compound, symmetry, theory, remark, ΔE_f [eV per atom]
Ba2ZrPbO6, P4/mmm, r²SCAN, doubtful: it includes the strain energy of another functional's geometry, -2.79